BeMg$_{6}$Te$_{7}$ [R3]
functional: PET-OMAD-S (machine-learned potential)
mean atomic volume: 31.4 A^3/atom